First-principles data

Task: estimate the r2SCAN+rVV10 with HSE06 band edges result for F-43m BeSe(100) on I-42d CdSnP2(100).
Answer: ΔE<sub>v</sub> (BeSe relative to CdSnP<sub>2</sub>) -0.93 eV and ΔE<sub>c</sub> (BeSe relative to CdSnP<sub>2</sub>) 1.21 eV